mBJ gives GeSi2 [P2/m] a calculated widest DOS gap near the Fermi level E_F of 1.179 eV and a calculated HOMO-LUMO gap of 1.179 eV.
DFT-PBEsol gives the (100) facet of Co2PtNi [I4/mmm] (7.2-Å-thick slab) a surface energy σ of 2.65 J m⁻².
DFT-r2SCAN gives boron replacing nitrogen (B_N) (next to 2 Ti and 4 V) in Zr2Ti3V3N4 [Pm] (substitution level 1/8) a length of lattice vector a of 5.033 Å, a unit-cell parameter b of 3.071 Å, a unit cell dimension c of 9.882 Å, a doped-site bond distance d_avg, averaged over the 6 nearest neighbours of 2.133 Å and a relative change in mean atomic volume of 2.133 %.
OFR2 gives Sr2IrPdO6 [P-1] a density of states within about 0.4 eV of the Fermi energy of 0.346 states/eV per atom, a spin polarization around the Fermi energy of -22.58 % and a max. atomic spin moment m_s of 1.297 Bohr magnetons.